Simulation summary

Crystal  Space group  System  lab value  Method  Remark  Result
VIr8  I4/mmm  -  -  r2SCAN+rVV10  -  formation energy -0.23 eV/atom
TbAlSi2(10-13) slab  No. 164  -  -  r²SCAN  -  work function 4.16 eV
MgRhBi  No. 63  -  -  Meep, on r2SCAN+rVV10  -  wire-grid extinction ratio at 248 nm 28.0 dB; wire-grid transmittance at 248 nm 49 %
Mg2TaN3  No. 36  temperature: 300, mass of: Mg, mass: 65.4  -  Boltzmann equation in the hybrid HSE06, with Mg's mass set to 65.4  -  mean lattice thermal conductivity at 300 K by the Boltzmann equation in HSE06, with one element's mass changed 32.01 W/(m K); lattice thermal conductivity in its best direction at 300 K by the Boltzmann equation in HSE06, with one element's mass changed 35.89 W/(m K); lattice thermal conductivity in its worst direction at 300 K by the Boltzmann equation in HSE06, with one element's mass changed 29.66 W/(m K); ratio of the best direction's lattice thermal conductivity to the worst's at 300 K by the Boltzmann equation in HSE06, with one element's mass changed 1.21; mean lattice thermal conductivity with one isotope of each element at 300 K by the Boltzmann equation in HSE06, with one element's mass changed 34.58 W/(m K); mean width of the phonons, as a share of their frequency, at 300 K by the Boltzmann equation in HSE06, with one element's mass changed 0.89 %
FeGa  No. 123  -  -  r²SCAN  -  bulk modulus 142 GPa
GeBr2F2  No. 15  -  -  perturbation theory (r2SCAN)  -  electronic permittivity, as AMSET was given it 2.7
Zn2AlO2N  No. 36  -  -  a fit to the RPA's screening (on r2SCAN's bands)  -  inverse range of the screening 1.41 Å⁻¹
BaSr3Ti4O12  No. 123  -  -  HSE  -  volume 12.0 Å³/atom
PbTi2O6  No. 12  -  -  HSE  -  static dielectric constant 32.3
Mg2Hg2TeSe3  No. 5  -  -  HSEsol  -  calculated least direct gap 1.50 eV; calculated band gap with spin-orbit coupling 1.36 eV; density 5.93 g/cm³; energy above competing phases 73 meV/atom
Zr6N5  No. 12  -  -  r²SCAN  -  width of the hyperbolic range of photon energy 0.00 eV; chroma C* 4; lightness L* 87; redness a* -1; yellowness b* 4; least plasma energy over polarisations 3.33 eV
Na5Co3F12  No. 2  -  -  r2SCAN+U  -  formation energy -2.66 eV/atom
Ti5O  No. 15  -  -  r²SCAN  -  resistivity at 300 K of a square wire 8 nm wide in r2SCAN, with any correction for spin-orbit coupling 132.1 μΩ cm; Drude lifetime of the electrons at 300 K in r2SCAN, with any correction for spin-orbit coupling 10.5 fs; phonon-limited resistivity at 77 K by Ziman's formula in r2SCAN, with any correction for spin-orbit coupling 14.69 μΩ cm; plasma energy in r2SCAN, with any correction for spin-orbit coupling 2.01 eV; rise of the phonon-limited resistivity with temperature at 300 K 0.379 % per K; ratio of the highest to the lowest resistivity by direction in r2SCAN, with any correction for spin-orbit coupling 2.78
RbPSe3  No. 152  -  -  r2SCAN+rVV10  -  density 3.94 g/cm³; energy above competing phases -12 meV/atom; cohesive energy 3.14 eV/atom
CuPdF4  No. 14  -  -  r²SCAN  -  bulk modulus 43 GPa
Ru2Zn3Sn2  No. 62  -  -  r2SCAN+rVV10  -  bulk modulus 135 GPa
AgS  No. 12  -  -  optB86b-vdW  -  density 5.60 g/cm³; energy above competing phases 116 meV/atom; states at Fermi level 0.21 per eV per atom
CrN2 (chromium dinitride)  No. 194  -  -  HSE  -  calculated band gap 0.72 eV
CdS (cadmium(II) sulfide)  No. 186  temperature: 300  CdS (hexagonal, P63mc): thermal conductivity = 15.9 W/(m K) (single crystal, 298 K)  Boltzmann equation in PET-MAD, on a structure that the potential relaxed and DFT didn't  -  mean lattice thermal conductivity at 300 K by the Boltzmann equation in a learned potential 12.36 W/(m K); lattice thermal conductivity in its best direction at 300 K by the Boltzmann equation in a learned potential 13.31 W/(m K); lattice thermal conductivity in its worst direction at 300 K by the Boltzmann equation in a learned potential 11.88 W/(m K); ratio of the best direction's lattice thermal conductivity to the worst's at 300 K by the Boltzmann equation in a learned potential 1.12; mean lattice thermal conductivity with one isotope of each element at 300 K by the Boltzmann equation in a learned potential 12.91 W/(m K); mean width of the phonons, as a share of their frequency, at 300 K by the Boltzmann equation in a learned potential 0.98 %
YZnSi  No. 194  -  -  r²SCAN  -  volume 19.5 Å³/atom
ScInS3  No. 161  -  -  r²SCAN  -  shear modulus 33 GPa; Young's modulus 87 GPa
Mg2CdSe3  No. 9  -  -  r²SCAN  -  volume 27.1 Å³/atom
PbY5Te4  No. 71  -  -  r2SCAN+rVV10  -  formation energy -1.43 eV/atom
K4Hf5O12  No. 164  -  -  r²SCAN  -  formation energy -3.24 eV/atom
Tm3S4  Cmmm  -  -  r2SCAN+rVV10  -  shear modulus 52 GPa; Young's modulus 128 GPa
ordered Bi2Te1.5S1.5  No. 160  -  -  r2SCAN+rVV10  -  free path beyond which half of the heat is carried at 300 K by the Boltzmann equation in r2SCAN 41.6 nm; mean lattice thermal conductivity with one isotope of each element at 300 K by the Boltzmann equation in r2SCAN 1.61 W/(m K); share of the heat-carrying phonons' scattering that is by four-phonon collisions at 300 K by the Boltzmann equation in r2SCAN 10.0 %
RhB  P63/mmc  -  -  GGA-PBEsol  -  resistivity at 300 K of a square wire 8 nm wide 16.3 μΩ cm
HfTiN  No. 12  -  -  r²SCAN  -  magnetic moment 0.00 μB/atom
Sc2Zr3C4  C2/m  -  -  r²SCAN  -  bulk modulus 158 GPa
Tm2MgGe2(301) slab  No. 127  -  -  r²SCAN  -  surface energy 1.38 J/m2
zinc-blende beryllium telluride  -  -  -  a photodiode's simulation (drift-diffusion, with HSE06's gap and carriers and r2SCAN+rVV10's spectrum)  for evenly absorbed light, since the calculation absorbs none  photodiode bandwidth 88.35 GHz; saturation current density 35959.9 A/cm²
LaRh2GeP  P4/nmm  -  -  r²SCAN  -  magnetic moment 0.00 μB/atom